formula, case, functional, remark, distance of the deepest charge transition level from the closer band edge [eV], EA − EV of the dopant [eV]
chalcopyrite MgSnP2, substitutional lithium impurity at the magnesium site, a hydrogen-like model (on r2SCAN's band mass), a hydrogen-like estimate, 0.05, 0.05